Computed values

amorphous In79Ga16Si5 oxide by r²SCAN (remark: a learned potential made the glass) -> static k value 15.2
amorphous (Al2O3)0.591(La2O3)0.227(SrO)0.182 by r²SCAN (remark: a learned potential made the glass) -> static k value 13.1
amorphous Ge33S67 by r²SCAN (remark: a learned potential made the glass) -> static k value 5.98
amorphous Si70Y24Al6 oxynitride with 50% N by r²SCAN (remark: a learned potential made the glass) -> static k value 10.3